First-principles data

[transition-state theory on rev-vdW-DF2//r2SCAN+rVV10 (no better than guessing on published processes)] bare Ru(0001) versus methylated amorphous SiO2 (a model of SiOCH), with 2.8 Si-CH3 and 1.4 OH per nm², initial uptake of bis(acetylacetonato)dicarbonylruthenium with no inhibitor, precursor at 10 Pa (remark: this method missed its lab check on sticking probabilities; first steps on ideal surfaces, not a film's selectivity; one patch of a glass that a learned potential made; the slab may have a lower form; this approach missed its lab check on selectivity; uptake on Ru(0001) may be too high): log10 of the relative uptake rate on Ru(0001) versus SiOCH at 150 °C = 12.4, log10 of the relative uptake rate on Ru(0001) versus SiOCH at 250 °C = 11.4, log10 of the relative uptake rate on Ru(0001) versus SiOCH at 350 °C = 10.7
[LAK + Landauer transport] Cl-decorated Σ3(110) twist GB in bcc-Mo, substitutional (Mo replaced), solute loading 1.19 atoms per nm² (remark: the same calculation in r2SCAN missed its lab check on pure metals' clean boundaries; may not be converged): ΔγGB (specific resistance change from the clean GB) = 0.246 fΩ m², specific resistance = 1.04 fΩ m², average probability of electron reflection = 53.6 %, area-normalized Landauer conductance = 0.5163 ×10¹⁵ S/m²
[LAK with a full core hole on r2SCAN geometries] amorphous InGaO_x (In/Ga = 3/1), O atom (neighbours Ga at 1.85 Å (which has 4 O), In at 2.24 Å (6 O), In at 2.25 Å (5 O)), defect-free, melt-quenched sample 3, broadened by 1 eV, energy scale aligned to the experimental peak of ZnO (remark: such values missed their lab check; a learned potential made the glass): O K-edge onset energy (σ = 0.25 Mb) = 531.64 eV, absorption-weighted mean photon energy ⟨E⟩ at the O K edge from 528 to 548 eV = 538.28 eV, energy of the 1st of 2 peaks in the oxygen K-edge X-ray absorption spectrum = 533.2 eV, O K-edge photoabsorption peak location (no. 2 of 2) = 536.5 eV
[DFT (r2SCAN)] interstitial oxygen in amorphous indium gallium zinc oxide (In:Ga:Zn = 2:1:3), at a site where it rests at charge 0 as a peroxide ion, with O bonded to Zn at 2.01 Å, Zn at 2.01 Å, Zn at 2.05 Å, and O bonded to Zn at 1.92 Å, In at 2.20 Å, Fermi level at the conduction band minimum, against ½O2 (remark: a learned potential made the glass; not checked against measurements, and a related check on crystals missed; a single hole may be bound too weakly; one site in one model): formation energy in charge state -1 = 0.01 eV